When HfCl4 adsorbed on a full inhibitor layer of 1-octanethiol (bound by OctSH → C8H17S* + ½ H2; 6.1 per nm²) on bare Cu(111) slab (1.48 nm² supercell) is calculated with r2SCAN+rVV10, the shortest distance from the molecule's Hf to an inhibitor's H is 2.89 Å, the height of the precursor's Hf above the undisturbed layer's top heavy atom is 3.7 Å and the net Bader charge of the adsorbed molecule is -0.01 e. When tetrakis(ethylmethylamido)hafnium adsorbed on a full inhibitor layer of bis(dimethylamino)dimethylsilane (bound by SiMe2(NMe2)2 + H* → SiC4H12N* + C2H7N; 1.7 per nm²) on non-crystalline HfO2 with 6.7 surface OH groups per square nanometer (1.19 nm² supercell) is calculated with r2SCAN+rVV10 (remark: one patch of a glass that a learned potential made), the shortest distance from the molecule's Hf to an inhibitor's H is 3.19 Å, the height of the precursor's Hf above the undisturbed layer's top heavy atom is 0.7 Å and the net Bader charge of the adsorbed molecule is 0.01 e.